First-principles data

OH-terminated m-HfO₂(001) (7.6 bridging OH nm⁻²), Cl atom (bonded to Mo) of intact adsorbed MoO2Cl2, θ = 0.95 nm⁻² | HSE06 ΔSCF on r2SCAN+rVV10 geometries (remark: not checked against measurements) | core-level Cl 2p3/2 binding-energy shift (relative to Cl bonded to Mo in gaseous MoO2Cl2) -2.22 eV